Computed values

With rev-vdW-DF2, we obtain for the Si$_{2}$/Ru(0001) adsorption system (remark: an adsorbate's atoms are at most weakly bonded to each other) a net Bader charge on the adsorbate of 0.76 e, a work function change on adsorption (one adsorbate per 1.02 nm²) of -0.10 eV and a highest harmonic wavenumber of the adsorbate of 305 cm-1.

Calculations on cyclo[CH2CH2CH2CH2CH2CH] adsorbed on Si-terminated tetragonal MoSi2(112) with rev-vdW-DF2 yield a net Bader charge on the adsorbate of -0.61 e, a work function change on adsorption (one adsorbate per 1.24 nm²) of -0.25 eV and a highest harmonic wavenumber of the adsorbate of 2958 cm-1.

With r2SCAN+rVV10, we obtain for Hf(NEtMe)4 adsorbed on bare C54-TiSi2(001) (undissociated, 0.64 molecules/nm²) (remark: the thin slab distorts; the surface is metastable, as it has a lower form) a net Bader charge on the adsorbate of -0.28 e and a work function change on adsorption of -0.80 eV.

Calculations on the CH$_{2}$CCHC(CH$_{2}$)O/Mo(111) adsorption system with rev-vdW-DF2 yield a net Bader charge on the adsorbate of -1.75 e, a work function change on adsorption (one adsorbate per 1.2 nm²) of -0.25 eV and a highest harmonic wavenumber of the adsorbate of 3080 cm-1.

With rev-vdW-DF2, we obtain for SiF surface species on a Mo$_{3}$Si(110) slab with silicon termination a net Bader charge on the adsorbate of -0.19 e, a work function change on adsorption (one adsorbate per 1.35 nm²) of 0.27 eV and a highest harmonic wavenumber of the adsorbate of 851 cm-1.

Calculations on CH$_{3}$C(C)CH(ads) on Al$_{3}$Sc(111) with Al/Sc termination with rev-vdW-DF2 yield a net Bader charge on the adsorbate of -2.67 e, a work function change on adsorption (one adsorbate per 1.16 nm²) of -0.32 eV and a highest harmonic wavenumber of the adsorbate of 3028 cm-1.

With r2SCAN+rVV10, we obtain for Zr(NMe2)4 adsorbed on hydroxylated monoclinic HfO2(-111), with 2.3 terminal OH, 2.3 bridging OH and 2.3 H2O per nm² (undissociated, 0.76 molecules/nm²) (remark: at best metastable, as a reacted form is lower in r2SCAN+rVV10) a net Bader charge on the adsorbate of 0.16 e and a vacuum level shift on adsorption of -0.26 eV.

With r2SCAN+rVV10, we obtain for (3-aminopropyl)triethoxysilane adsorbed on dried amorphous SiO2, with strained, exposed Si and 1.4 free OH per nm² (undissociated, 0.69 molecules/nm²) (remark: one small patch, and a learned potential made the glass; the surface is metastable, as it has a lower form) a net Bader charge on the adsorbate of 0.10 e and a vacuum level shift on adsorption of -1.24 eV.

With r2SCAN+rVV10, we obtain for P(OEt)3 adsorbed on hydroxylated α-Al2O3(0001), with 15.3 bridging OH per nm² (coverage 0.73 per nm², intact) a net Bader charge on the adsorbate of 0.00 e and a vacuum level shift on adsorption of -0.06 eV.

Calculations on the cyclic adsorbate cyclo[CCHCHCCHCH] on a W(110) slab with rev-vdW-DF2 yield a net Bader charge on the adsorbate of -1.57 e, a work function change on adsorption (one adsorbate per 1.14 nm²) of -0.47 eV and a highest harmonic wavenumber of the adsorbate of 3057 cm-1.

With rev-vdW-DF2, we obtain for Mo((CH3)3CN)2(N(CH3)2)(NH3) adsorbed on Mo/N-terminated β-Mo2N(001) (remark: the program warned about an electronic state; some starts fell apart, so it may be short-lived) a net Bader charge on the adsorbate of -0.95 e, a work function change on adsorption (one adsorbate per 1.62 nm²) of -1.09 eV and a highest harmonic wavenumber of the adsorbate of 3349 cm-1.

Calculations on the Ir(CH$_{2}$CHCH$_{2}$)$_{2}$/Ir(111) adsorption system with rev-vdW-DF2 yield a net Bader charge on the adsorbate of -0.06 e, a work function change on adsorption (one adsorbate per 1.03 nm²) of -1.21 eV and a highest harmonic wavenumber of the adsorbate of 3081 cm-1.